Simulation summary

We ran DFT (PBEsol) on LaZrBiO₆ [P312] and found that its lowest zone-centre optic mode frequency (negative when imaginary) is 74.42 1/cm, its mean electronic dielectric constant ε∞ is 4.972, its orientationally averaged refractive index in the long-wavelength limit is 2.230 and its birefringence (ne − no) is -0.283.

We ran PET-OMat-S+D3(BJ) (machine-learned potential) on Cd2Ge2P3Sb [C2] and found that its lowest zone-centre optic mode frequency (negative when imaginary) is 53.29 1/cm.